Calculated properties

Q: What does HISS give for the (11-20) surface of Li2ZrF6 in P-31m (5.0 Å film) (remark: doubtful: it includes the strain energy of another functional's geometry)?
A: The surface energy σ is 0.5 J/m2.

Task: estimate the PBEsol result for the (1 0 0) surface of ordered In0.5Ga0.5P0.5Sb0.5 in Pmm2 (film 18.9 angstroms in thickness).
Answer: surface energy σ 0.4 J/m2

Task: estimate the HISS result for the (010) surface of MnFeB2 in Amm2 (5.8 Å film) (remark: doubtful: it includes the strain energy of another functional's geometry).
Answer: surface energy σ 2.8 J/m2

Q: What does PBEsol give for the (1 1 0) surface of Mg4ScRh5 in P4/mmm (film 4.4 angstroms in thickness)?
A: The surface energy σ is 1.6 J/m2.